crystal & case & functional & shortest Ni-Al distance from the solute [Å] & shortest Ni-Ru distance from the solute [Å] & Bader charge of the Ni solute [e] & Hirshfeld magnetic moment of the Ni solute [Bohr magnetons] & Voronoi cell volume of the Ni solute [Å^3] \\
\hline
Ni substituting for Al at the Σ5 (310)[001] symmetric tilt grain boundary in CsCl-type RuAl & most stable site, one solute atom per 0.84 nm² & DFT (r2SCAN) & 2.35 & 2.58 & -0.39 & 0.46 & 14.9 \\